crystal, space group, case, functional, result
zinc-blende AlAs, F-43m, "O-on-As substitution (OAs), q = -1, point group Cs", HSE06 at r²SCAN's lattice, "⟨d(O–Al)⟩ (defect O, 2 neighbors, 64-site cell, 1 k-point) 1.848 Å"
wurtzite AlN, -, "O-S pair (ON–SN), C1 geometry, q = 0", HSE06 at r²SCAN's lattice, mean O–Al distance (defect O to 2 Al neighbours) 1.772 Å